GGA-PBEsol predicts that the (10-10) surface of TiWGe [P-62m] (12.1 Å film) has a mean distance to the nearest neighbour of 2.542 Å, a distance between the film's outermost nuclei of 10.37 Å and a shortest distance between two atoms of 2.456 Å.
GGA-PBEsol predicts that the tetragonal HfTiSe4(110) surface [I41/amd] (12.5 Å thick) has a surface energy of 0.23 J/m2.